A C atom (in C2H4O; bonded to H, O and C, and to O of the surface) of reacted MeCHO (inserted into a surface Si-O bond) on amorphous SiO2 surface at a coverage of 4.1 OH per nm² (adsorbed at a surface density of 0.69 × 10¹⁴ per cm²) was studied in r2SCAN+rVV10 (remark: one small patch, and a learned potential made the glass; the surface is metastable, as it has a lower form; other products may be lower), where its d(C–H) equals 1.10 Å, its d(C–O) equals 1.43 Å, its length of the C–C bond equals 1.50 Å, its C–O(surf) bond length equals 1.41 Å and its height relative to the topmost heavy atom of the surface before adsorption equals -1.0 Å.